crystal, symmetry, case, method, remark, substitutional energy [eV]
CaCdC2O6, "R-3, no. 148", "substitutional Ag on the Ca site (Ag_Ca), 1 in 4", SCAN+rVV10, doubtful: it includes the strain energy of another functional's geometry, 8.0
La2PtGe3, Pmm2, "Sr substituting for La (next to 8 Ge and 4 Pt), 1 in 8", r²SCAN+SOC, doubtful: it includes the strain energy of another functional's geometry, 0.7
Sr2Au3AgAl4, C222, "Ga substituting for Al (site 3 of 3), 1 in 12", PET-OMAD-S (machine-learned potential), -, -0.1
Ag5Cu4, C2/m, "Pt substituting for Ag (site 2 of 3), 1 in 20", DFT-PBEsol, -, -0.3
Ti3Sn, "Pm-3m, no. 221", "substitutional Al on the Sn site (Al_Sn), 1 in 8", PET-MAD-S 1.6 (machine-learned potential), -, 0.2
YRh2Zn3, P6/mmm, "Al substituting for Zn, 1 in 18", DFT-PBEsol, -, -0.7
MgSc2Ru4Al, "P4/mmm, no. 123", "substitutional Ge on the Al site (Ge_Al), 1 in 4", DFT (r2SCAN), -, 0.2
Y4ZrSi3, "P-31m, no. 162", "substitutional Nb on the Zr site (Nb_Zr), 1 in 4", DFT (LDA), doubtful: it includes the strain energy of another functional's geometry, 0.5
ScPtGaAl, "Cmc21, no. 36", "substitutional Ge on the Al site (Ge_Al), 1 in 8", PET-OMat-S (machine-learned potential), -, 0.4
Bi4Si3O12, I-43d, "Be substituting for Si, 1 in 6", N12, doubtful: it includes the strain energy of another functional's geometry, 5.9
InGa4Al3As8, Pm, "Hg substituting for Al (site 1 of 3), 1 in 6", LAK, doubtful: it includes the strain energy of another functional's geometry, 2.6
In4AlPSb4, Cm, "Sn substituting for In (site 2 of 4), 1 in 12", DFT-PBEsol, -, 0.7
BaSi2 (barium disilicide), "R-3m, no. 166", "substitutional Ge on the Si site (Ge_Si) (site 2 of 2), 1 in 16", DFT (r2SCAN), -, -0.2
ScMn6Sn6, "P6/mmm, no. 191", "substitutional In on the Sn site (In_Sn) (site 3 of 3), 1 in 18", DFT-PBEsol, -, 0.6
zeta′-Au5Sn, -, "substitutional Na on the Au site (Na_Au) (next to 10 Au and 2 Sn), 1 in 20", hybrid DFT (HSE06), -, -0.6
MgLaPt, "P4/nmm, no. 129", "substitutional Ir on the Pt site (Ir_Pt), 1 in 8", DFT (r2SCAN), -, 0.7